Calculated properties

With HSE06+D3, we obtain for BiAsO3 (P2_1/c) a formation energy of -1.26 eV/atom.